- amorphous InGaZnO4 of low density (5.24 g/cm³), O atom (bonded to 1 In and 2 Ga; 3.21 Å from the defect) at interstitial H (charge -1; as H on metal; nearest metals Zn at 1.7 Å, Zn at 1.8 Å, Zn at 2.9 Å, In at 3.0 Å and Ga at 3.6 Å): r²SCAN (remark: not checked against measurements; a learned potential made the glass; usually not the lowest form at this charge; includes a lasting rearrangement of the glass; without the cell's charged background, about 0.2 eV higher per unit of positive charge; with the core hole its sign may differ) O 1s BE shift (initial state only) vs. mean O BE of the defect-free film 0.59 eV, initial-state chemical shift of the O 1s XPS binding energy from the same atom's defect-free value 0.06 eV
- non-crystalline In-Ga oxide of metal composition In:Ga = 3:1, O atom (bonded to 2 In and 1 Ga; 3.45 Å from the defect) at interstitial H (charge +1; as a hydroxyl; nearest metals Ga at 2.5 Å, In at 2.7 Å, Ga at 2.9 Å, Ga at 3.2 Å and In at 3.2 Å): r²SCAN (remark: not checked against measurements; a learned potential made the glass; without the cell's charged background, about 0.2 eV higher per unit of positive charge; with the core hole its sign may differ) O 1s BE shift (initial state only) vs. mean O BE of the defect-free film -0.05 eV, initial-state chemical shift of the O 1s XPS binding energy from the same atom's defect-free value 0.15 eV
- a-In–Ga–Zn–O with cation ratio In:Ga:Zn = 4:1:1, O atom (bonded to 2 In and 2 Ga; 3.60 Å from the defect) at interstitial H (charge +1; as a hydroxyl; nearest metals In at 2.4 Å, In at 2.6 Å, In at 2.7 Å, Zn at 2.7 Å and In at 3.1 Å): r²SCAN (remark: not checked against measurements; a learned potential made the glass; without the cell's charged background, about 0.2 eV higher per unit of positive charge; with the core hole its sign may differ) O 1s BE shift (initial state only) vs. mean O BE of the defect-free film 0.45 eV, initial-state chemical shift of the O 1s XPS binding energy from the same atom's defect-free value 0.02 eV
- amorphous In-Ga-Zn oxide (In:Ga:Zn = 2:1:1), O atom (bonded to 1 In, 1 Ga and 1 Zn; 2.65 Å from the defect) at interstitial H (charge -1; as H on metal; nearest metals Zn at 1.6 Å, Ga at 1.8 Å, In at 3.0 Å, In at 3.2 Å and Zn at 3.3 Å): r²SCAN (remark: not checked against measurements; a learned potential made the glass; usually not the lowest form at this charge; without the cell's charged background, about 0.2 eV higher per unit of positive charge; with the core hole its sign may differ) O 1s BE shift (initial state only) vs. mean O BE of the defect-free film 0.12 eV, initial-state chemical shift of the O 1s XPS binding energy from the same atom's defect-free value -0.17 eV
- non-crystalline In-Ga oxide of metal composition In:Ga = 2:1, O atom (bonded to 2 In and 1 Ga; 2.91 Å from the defect) at an O vacancy holding two H (charge +2; as one H on metal and a hydroxyl; the missing O was bonded to 3 In and 1 Ga; nearest metals In at 2.1 Å, Ga at 2.1 Å, In at 2.4 Å, In at 2.6 Å and In at 3.3 Å): r²SCAN (remark: not checked against measurements; a learned potential made the glass; without the cell's charged background, about 0.2 eV higher per unit of positive charge; with the core hole its sign may differ) O 1s BE shift (initial state only) vs. mean O BE of the defect-free film -0.06 eV, initial-state chemical shift of the O 1s XPS binding energy from the same atom's defect-free value 0.02 eV
- non-crystalline In-Zn oxide of metal composition In:Zn = 2:1, O atom (bonded to 3 In and 1 Zn; 2.67 Å from the defect) at an O vacancy (charge +2; the missing O was bonded to 3 In and 1 Zn; nearest metals Zn at 1.9 Å, In at 2.1 Å, In at 2.4 Å, In at 2.9 Å and In at 3.3 Å): r²SCAN (remark: not checked against measurements; a learned potential made the glass; includes a lasting rearrangement of the glass; without the cell's charged background, about 0.2 eV higher per unit of positive charge; with the core hole its sign may differ) O 1s BE shift (initial state only) vs. mean O BE of the defect-free film 0.66 eV, initial-state chemical shift of the O 1s XPS binding energy from the same atom's defect-free value 0.26 eV
- a-In–Ga–Zn–O with cation ratio In:Ga:Zn = 1:1:2, O atom (bonded to 1 In and 3 Zn; 3.79 Å from the defect) at interstitial H (charge -1; as a hydroxyl; nearest metals Zn at 2.3 Å, Zn at 2.4 Å, In at 2.5 Å, Zn at 2.8 Å and Zn at 3.1 Å): r²SCAN (remark: not checked against measurements; a learned potential made the glass; metals trap two of the electrons, and in HSE06 such forms are almost never as stable as charge +1; without the cell's charged background, about 0.2 eV higher per unit of positive charge; with the core hole its sign may differ) O 1s BE shift (initial state only) vs. mean O BE of the defect-free film 0.48 eV, initial-state chemical shift of the O 1s XPS binding energy from the same atom's defect-free value 0.04 eV
- a-In–Ga–Zn–O with cation ratio In:Ga:Zn = 5:1:3, O atom (bonded to 1 In and 3 Zn; 2.54 Å from the defect) at interstitial H (charge -1; as H on metal; nearest metals Zn at 1.7 Å, In at 1.7 Å, Zn at 2.5 Å, In at 3.1 Å and In at 3.3 Å): r²SCAN (remark: not checked against measurements; a learned potential made the glass; usually not the lowest form at this charge; without the cell's charged background, about 0.2 eV higher per unit of positive charge; with the core hole its sign may differ) O 1s BE shift (initial state only) vs. mean O BE of the defect-free film 0.08 eV, initial-state chemical shift of the O 1s XPS binding energy from the same atom's defect-free value -0.33 eV
- amorphous In-Ga-Zn oxide (In:Ga:Zn = 1:1:4), O atom (bonded to 1 In and 3 Zn; 3.26 Å from the defect) at an O vacancy (charge 0; the missing O was bonded to 1 In, 1 Ga and 1 Zn; nearest metals Ga at 1.4 Å, Zn at 1.5 Å, In at 2.8 Å, Ga at 3.3 Å and Zn at 3.5 Å): r²SCAN (remark: not checked against measurements; a learned potential made the glass; with the core hole its sign may differ) O 1s BE shift (initial state only) vs. mean O BE of the defect-free film -0.07 eV, initial-state chemical shift of the O 1s XPS binding energy from the same atom's defect-free value -0.23 eV
- a-In–Ga–Zn–O with cation ratio In:Ga:Zn = 1:4:1, O atom (bonded to 2 Ga and 2 Zn; 2.98 Å from the defect) at an O vacancy holding one H (charge +1; as H on metal; the missing O was bonded to 3 Ga; nearest metals Ga at 1.8 Å, Ga at 2.0 Å, Ga at 2.2 Å, Ga at 3.1 Å and Zn at 3.1 Å): r²SCAN (remark: not checked against measurements; a learned potential made the glass; without the cell's charged background, about 0.2 eV higher per unit of positive charge; with the core hole its sign may differ) O 1s BE shift (initial state only) vs. mean O BE of the defect-free film 0.67 eV, initial-state chemical shift of the O 1s XPS binding energy from the same atom's defect-free value 0.12 eV
- non-crystalline In-Zn oxide of metal composition In:Zn = 1:3, O atom (bonded to 2 In and 2 Zn; 2.65 Å from the defect) at interstitial H (charge -1; as H on metal; nearest metals Zn at 1.6 Å, Zn at 1.9 Å, In at 2.9 Å, Zn at 3.0 Å and Zn at 3.0 Å): r²SCAN (remark: not checked against measurements; a learned potential made the glass; usually not the lowest form at this charge; without the cell's charged background, about 0.2 eV higher per unit of positive charge; with the core hole its sign may differ) O 1s BE shift (initial state only) vs. mean O BE of the defect-free film 0.09 eV, initial-state chemical shift of the O 1s XPS binding energy from the same atom's defect-free value -0.13 eV
- amorphous Ga-Zn oxide (Ga:Zn = 1:2), O atom (bonded to 4 Zn; 3.59 Å from the defect) at interstitial H (charge +1; as a hydroxyl; nearest metals Zn at 2.5 Å, Zn at 2.5 Å, Zn at 2.7 Å, Zn at 2.9 Å and Zn at 3.2 Å): r²SCAN (remark: not checked against measurements; a learned potential made the glass; includes a lasting rearrangement of the glass; without the cell's charged background, about 0.2 eV higher per unit of positive charge; with the core hole its sign may differ) O 1s BE shift (initial state only) vs. mean O BE of the defect-free film 0.22 eV, initial-state chemical shift of the O 1s XPS binding energy from the same atom's defect-free value 0.03 eV